| Compound | Symmetry | Method | Fröhlich binding energy for holes [meV] | Electron Fröhlich polaron binding energy [meV] |
|---|---|---|---|---|
| MgHgS2 | P3m1 | r²SCAN | 55 | 23 |
| Fe3Al2Si3 | P-1, #2 | r²SCAN | 13 | 28 |